{"compound": "the product complex of the gas-phase protolysis WBr4F + HF → WBr3F2 + HBr", "system": "doublet", "method": "ωB97M-V//ωB97X-D3(BJ)", "remark": "not checked against measurements; strong spin-orbit coupling is left out", "ΔH_298 with respect to the isolated reactants [kJ mol⁻¹]": -58.3}
{"compound": "reactant complex (RC) for PtF₆ + (CH₃)₃CNH₂ → Pt((CH₃)₃CNH)F₅ + HF (protolysis, gas phase)", "system": "S = 1", "method": "r2SCAN-D4//ωB97X-D3(BJ)", "remark": "not checked against measurements; strong spin-orbit coupling is left out", "ΔH_298 with respect to the isolated reactants [kJ mol⁻¹]": -189.5}
{"compound": "product complex of the gas-phase ligand exchange Rh(Me-amd)(CO)2 + Al(CH3)3 → Rh(CH3)(CO)2 + Al(Me-amd)(CH3)2", "system": "singlet; Me-amd: N,N'-dimethylacetamidinate", "method": "PBE0-D3(BJ)//ωB97X-D3(BJ)", "remark": "not checked against measurements", "ΔH_298 with respect to the isolated reactants [kJ mol⁻¹]": -151.9}
{"compound": "product-side complex of the gas-phase silylation Ta(N(CH₃)₂)5 + Si₂H₆ = Ta(N(CH₃)₂)4(SiH₃) + SiH₃N(CH₃)₂", "system": "calculated as a singlet", "method": "r2SCAN-D4//ωB97X-D3(BJ)", "remark": "not checked against measurements", "ΔH_298 with respect to the isolated reactants [kJ mol⁻¹]": 10.7}
{"compound": "intermediate in the gas-phase ligand-exchange reaction MoO₂Cl₂ + BBr₃ → MoO₂BrCl + BBr₂Cl", "system": "in the singlet state, with the new bonds and those yet to be cleaved", "method": "ωB97M-V//ωB97X-D3(BJ)", "remark": "not checked against measurements", "ΔH_298 with respect to the isolated reactants [kJ mol⁻¹]": 22.6}
{"compound": "post-reaction complex of the gas-phase protolysis InF₃ + HBr → InBrF₂ + HF", "system": "calculated as a singlet", "method": "PBE0-D3(BJ)//ωB97X-D3(BJ)", "remark": "not checked against measurements", "ΔH_298 with respect to the isolated reactants [kJ mol⁻¹]": -141.2}
{"compound": "reactant complex of the gas-phase reaction HfCp2Cl2 + SiH(OSiH3)3 → HfHCpCl2 + Si(OSiH3)3(cyclo[CHCHCHCHCH])", "system": "singlet; second reactant: a molecular model of a hydride; surface modeled: silica", "method": "PBE0-D3(BJ)//ωB97X-D3(BJ)", "remark": "not checked against measurements", "ΔH_298 with respect to the isolated reactants [kJ mol⁻¹]": -27.8}
{"compound": "an intermediate of the gas-phase protolysis HfI4 + (CH3)2NNH2 → Hf(CH3N(CH3)NH)I3 + HI", "system": "singlet, whose only reacting bonds are the old H-N and the new Hf-N", "method": "PBE0-D3(BJ)//ωB97X-D3(BJ)", "remark": "not checked against measurements", "ΔH_298 with respect to the isolated reactants [kJ mol⁻¹]": -13.3}
{"compound": "product complex of the gas-phase abstraction Ru(C6H6)(chd) + O → Ru(cyclo[CH2CHCHCHCHCH])(C6H6) + OH", "system": "triplet; chd: 1,3-cyclohexadiene", "method": "PBE0-D3(BJ)//ωB97X-D3(BJ)", "remark": "not checked against measurements", "ΔH_298 with respect to the isolated reactants [kJ mol⁻¹]": -252.9}
{"compound": "intermediate in the gas-phase ligand-exchange reaction WBr₅ + AlI₃ → WBr₄I + AlBrI₂", "system": "spin doublet, holding both the reactant bond and the product bond", "method": "PBE0-D3(BJ)//ωB97X-D3(BJ)", "remark": "not checked against measurements; strong spin-orbit coupling is left out", "ΔH_298 with respect to the isolated reactants [kJ mol⁻¹]": -102.8}
{"compound": "the product complex of the gas-phase protolysis Ir(hfac)(CO)2 + HCl → IrCl(CO)2 + Hhfac", "system": "singlet; Hhfac: hexafluoroacetylacetone (enol), hfac: hexafluoroacetylacetonate", "method": "ωB97M-V//ωB97X-D3(BJ)", "remark": "not checked against measurements", "ΔH_298 with respect to the isolated reactants [kJ mol⁻¹]": -4.6}
{"compound": "reactant-side complex (gas-phase protolysis, Ta(CH₃)₃Cl₂ + PH₃ → Ta(CH₃)₃(PH₂)Cl + HCl)", "system": "calculated as a singlet", "method": "PW6B95-D3(BJ)//ωB97X-D3(BJ)", "remark": "not checked against measurements", "ΔH_298 with respect to the isolated reactants [kJ mol⁻¹]": -5.2}